Mg2CdTeSe2 in Cmc2_1 / r2SCAN and r2SCAN+rVV10 (remark: signs depend on the cell's orientation) / electrons' part of the Pockels coefficient (r33): -1.74 pm/V / electrons' part of the Pockels coefficient (r42): 0.84 pm/V / electrons' part of the Pockels coefficient (r23): 0.86 pm/V / electrons' part of the Pockels coefficient (r51): 0.84 pm/V / electrons' part of the Pockels coefficient (r13): 0.86 pm/V